First-principles data

amorphous InGaZnO4 (cooled at 270 K/ps), In atom (neighbours O at 2.07, 2.12, 2.16 and 2.28 Å; H at 1.92 Å; nearest metal Ga at 3.11 Å; 1.92 Å from the defect) at an O vacancy holding one H (charge +1; as H on metal; the missing O was bonded to 2 In and 2 Zn; nearest metals In at 1.9 Å, In at 2.4 Å, Zn at 2.8 Å, Zn at 2.8 Å and Zn at 3.0 Å) by r²SCAN ΔSCF (remark: not checked against measurements; a learned potential made the glass; without the cell's charged background, about 0.2 eV higher per unit of positive charge) => core-level In 3d binding-energy shift (relative to its element's mean in the defect-free film) 0.42 eV